Computed values

| Compound | Symmetry | Case | Functional | Remark | Result |
|---|---|---|---|---|---|
| Ta₂Nb₅ | C2/m | molybdenum-on-niobium substitution (next to 9 Nb and 5 Ta), 1 out of 20 | DFT-r2SCAN | - | density of states within about 0.4 eV of the Fermi level 1.267 states/eV per atom |
| Sc₃SnCN | P3̄m1 | neutral missing scandium atom (next to 6 N), supercell of 36 atoms | SCAN+rVV10 | doubtful | density of states within about 0.4 eV of the Fermi level 0.323 states/eV per atom |
| Sn₃Ge₂Se₁₀ | P3̄m1 | indium-on-tin substitution (site 2 of 2), 1 out of 9 | DFT (LDA) | - | density of states within about 0.4 eV of the Fermi level 0.406 states/eV per atom |
| PtCu3 | Pm-3m | Zr substituting for Pt, 1 in 8 | DFT-r2SCAN | - | density of states within about 0.4 eV of the Fermi level 0.400 states/eV per atom |
| Co₄NiCu₃ | R3̄m | - | DFT-r2SCAN | - | density of states within about 0.4 eV of the Fermi level 0.786 states/eV per atom; spin polarisation near the Fermi level -66.11 %; largest spin moment on one atom 1.850 μB |
| CaY2HfP4 | P2/m | neutral Y vacancy (site 2 of 2), 32-atom cell | HISS | - | density of states within about 0.4 eV of the Fermi level 0.280 states/eV per atom |
| Mg₂Si | P6̄2m | - | DFT-r2SCAN | - | density of states within about 0.4 eV of the Fermi level 0.199 states/eV per atom |
| LaAuGa₂ | R3̄m | - | DFT-r2SCAN | - | density of states within about 0.4 eV of the Fermi level 0.432 states/eV per atom |
| Pt₃Al | P4/mbm | iron-on-aluminum substitution, 1 out of 8 | DFT-PBEsol | - | density of states within about 0.4 eV of the Fermi level 0.572 states/eV per atom; spin polarisation near the Fermi level -1.76 %; net spin moment of the cell 4.639 μB; largest spin moment on one atom 3.385 μB |
| V2Rh9Al | P4/mmm | - | DFT-PBEsol | - | density of states within about 0.4 eV of the Fermi level 0.815 states/eV per atom |
| Pd₂Ni₁₂Ge₇ | P6̄ | neutral missing germanium atom (site 3 of 3), supercell of 42 atoms | r2SCAN+rVV10 | - | density of states within about 0.4 eV of the Fermi level 0.555 states/eV per atom |
| Zr₃AlN | Cmcm | - | vdW-DF3-opt1 | - | density of states within about 0.4 eV of the Fermi level 0.630 states/eV per atom |
| SrPdP | Amm2 | - | DFT (LDA) | - | density of states within about 0.4 eV of the Fermi level 0.494 states/eV per atom |
| HfTiAsP | P6₃mc | neutral interstitial titanium, supercell of 32 atoms | DFT-r2SCAN | - | density of states within about 0.4 eV of the Fermi level 0.378 states/eV per atom |
| URhAl | P6̄2m | ruthenium-on-rhodium substitution (next to 6 Al and 3 U), 11.1% Ru doping | DFT-r2SCAN | - | density of states within about 0.4 eV of the Fermi level 1.067 states/eV per atom; spin polarisation near the Fermi level 41.84 %; net spin moment of the cell 19.56 μB; largest spin moment on one atom 2.120 μB |
| Y2Pt4Ge3Si | P-4m2 | neutral Si-on-Pt antisite (site 2 of 3), 30-atom cell | r2SCAN+D3(BJ)-ATM | - | density of states within about 0.4 eV of the Fermi level 0.352 states/eV per atom |